Crystal  Space group  Functional  Remark  Mixing enthalpy with respect to I-4 Hg2SnSiBi4 and I-4 Cd2SnSiBi4 [meV per atom]
CdHgSnSiBi4  I-4  DFT (LDA)  doubtful: it includes the strain energy of another functional's geometry  0.673